G0W0@ωB97X-D3(BJ)//ωB97X-D3(BJ) gives gaseous Mn(iPr-amd)2 (name: bis(N,N'-diisopropylacetamidinato)manganese) (remark: not checked against measurements) an ionisation energy of occupied level 37, counted from the highest, degenerate levels grouped of 26.3 eV and an ionisation energy of occupied level 38, counted from the highest, degenerate levels grouped of 28.4 eV.